Computed values

## Mg and Zr co-doped wurtzite AlN (8.33% and 8.33% of cation sites, respectively), (0001) thin film under 0% biaxial strain, one quasirandom Al40Mg4Zr4N48 supercell
r²SCAN+rVV10 results
average Bader charge of Mg: 1.70 e